DFT results

CGe<sub>2</sub>Si<sub>2</sub>Sn (P3m1) | r2SCAN | lattice parameter a 3.800 angstrom | c 9.340 angstrom